With PBEsol, we obtain for tetragonal ScNb2Si (P4/mmm) a resistivity times mean free path, ρλ (along c) of 16.53 10⁻¹⁶ Ω m².
Calculations on trigonal Nb3C2 (P-3m1) with PBEsol yield a resistivity times mean free path, ρλ (along c) of 20.86 10⁻¹⁶ Ω m².
With r2SCAN, we obtain for tetragonal Sc2CuGa (P4/mmm) a resistivity times mean free path, ρλ (along c) of 11.39 10⁻¹⁶ Ω m².
Calculations on tetragonal BaRu2Sb2 (I4/mmm) with r2SCAN yield a resistivity times mean free path, ρλ (along c) of 25.81 10⁻¹⁶ Ω m².
Calculations on SrPtGa2Si (I4mm) (on the lattice of SrPtAl2Si) with PBEsol yield a resistivity times mean free path, ρλ (along c) of 14.84 10⁻¹⁶ Ω m².
With r2SCAN, we obtain for tetragonal BaZn2GaSn (I4mm) a resistivity times mean free path, ρλ (along c) of 19.08 10⁻¹⁶ Ω m².
With r2SCAN, we obtain for trigonal CaGa2Si2 (P-3m1) (lattice parameters set to LaGa2Si2 values) a resistivity times mean free path, ρλ (along c) of 40.72 10⁻¹⁶ Ω m².
Calculations on hexagonal ScNiGe (P63mc) with r2SCAN yield a resistivity times mean free path, ρλ (along c) of 8.109 10⁻¹⁶ Ω m².
With r2SCAN, we obtain for tetragonal Ta4AlSi (I422) a resistivity times mean free path, ρλ (along c) of 8.587 10⁻¹⁶ Ω m².
Calculations on BaAl2AgGe (I4mm) with r2SCAN yield a resistivity times mean free path, ρλ (along c) of 200.4 10⁻¹⁶ Ω m².
Calculations on tetragonal Hf3PdAg2 (P4/mmm) with PBEsol yield a resistivity times mean free path, ρλ (along c) of 11.99 10⁻¹⁶ Ω m².
With SOGGA, we obtain for W2RuPt (P4/mmm) a resistivity times mean free path, ρλ (along c) of 9.265 10⁻¹⁶ Ω m².
With r2SCAN, we obtain for CaCo2GeP (I4mm) a resistivity times mean free path, ρλ (along c) of 13.26 10⁻¹⁶ Ω m².
With r2SCAN, we obtain for tetragonal Mg2In (I4/mmm) a resistivity times mean free path, ρλ (along c) of 9.845 10⁻¹⁶ Ω m².
With r2SCAN, we obtain for tetragonal CuAu2InSb2 (P-4m2) (lattice parameters set to AgAu2InSb2 values) a resistivity times mean free path, ρλ (along c) of 19.55 10⁻¹⁶ Ω m².
With PBEsol, we obtain for rhombohedral AgAl4 (R-3m) a resistivity times mean free path, ρλ (along c) of 8.477 10⁻¹⁶ Ω m².
With r2SCAN, we obtain for tetragonal CaIrAl3 (I4mm) a resistivity times mean free path, ρλ (along c) of 11.71 10⁻¹⁶ Ω m².
With r2SCAN, we obtain for trigonal MgZr (P-3m1) a resistivity times mean free path, ρλ (along c) of 30.23 10⁻¹⁶ Ω m².
Calculations on tetragonal Rh5Pt (P4/mmm) with r2SCAN yield a resistivity times mean free path, ρλ (along c) of 4.210 10⁻¹⁶ Ω m².
With r2SCAN, we obtain for Ti3MoAl2 (P4/mmm) (on the lattice of Ti3MoGa2) (remark: doubtful) a resistivity times mean free path, ρλ (along c) of 34.15 10⁻¹⁶ Ω m².
Calculations on TiAgSn (P63/mmc) with r2SCAN yield a resistivity times mean free path, ρλ (along c) of 12.08 10⁻¹⁶ Ω m².
Calculations on hexagonal ScSb (P63/mmc) with r2SCAN yield a resistivity times mean free path, ρλ (along c) of 74.59 10⁻¹⁶ Ω m².
With PBEsol, we obtain for trigonal PdAuAgSn2 (P3m1) (lattice parameters set to PdAuCuSn2 values) a resistivity times mean free path, ρλ (along c) of 20.99 10⁻¹⁶ Ω m².
With r2SCAN, we obtain for tetragonal MgScTi (P4/nmm) (lattice parameters set to MgScZr values) a resistivity times mean free path, ρλ (along c) of 33.76 10⁻¹⁶ Ω m².
With r2SCAN, we obtain for trigonal LaNi2As2 (P-3m1) a resistivity times mean free path, ρλ (along c) of 15.27 10⁻¹⁶ Ω m².
Calculations on tetragonal BaV2P2 (I4/mmm) with r2SCAN yield a resistivity times mean free path, ρλ (along c) of 35.34 10⁻¹⁶ Ω m².
Calculations on trigonal LaYCu2Ge2 (P-3m1) with r2SCAN yield a resistivity times mean free path, ρλ (along c) of 66.78 10⁻¹⁶ Ω m².
With r2SCAN, we obtain for tetragonal SrAgPt2Sn (I-4m2) (lattice parameters set to SrMgPt2Sn values) a resistivity times mean free path, ρλ (along c) of 15.43 10⁻¹⁶ Ω m².
With r2SCAN, we obtain for tetragonal ScSbS (P4/nmm) a resistivity times mean free path, ρλ (along c) of 215.2 10⁻¹⁶ Ω m².
With r2SCAN, we obtain for tetragonal Rh2Al3 (I4/mmm) a resistivity times mean free path, ρλ (along c) of 28.90 10⁻¹⁶ Ω m².
Calculations on hexagonal BaSi2 (P63/mmc) (lattice parameters set to SrSi2 values) with r2SCAN yield a resistivity times mean free path, ρλ (along c) of 24.69 10⁻¹⁶ Ω m².
Calculations on Sc3RuAg2 (P4/mmm) (on the lattice of Sc3RuPt2) with r2SCAN yield a resistivity times mean free path, ρλ (along c) of 8.503 10⁻¹⁶ Ω m².